Calculated properties

DFT-r2SCAN gives the recoil ejection of SiCl3 from the surface of H/Si0.5Ge0.5(100)-(2×1) (1 H per dimer atom) + HCl (3.3 nm⁻²) (T = 0 K, supercell area 1.22 nm², outward normal recoil of the whole SiCl3 species, with its Si atom 1.19 Å deeper than the topmost atom and 1 Si–Ge bond to the surface) a length of its Si-Ge bond to the surface (before the kick) of 2.38 Å, a mean Si-Cl bond length within the group (before the kick) of 2.05 Å and a total Bader charge of the group (before the kick) of -0.06 e.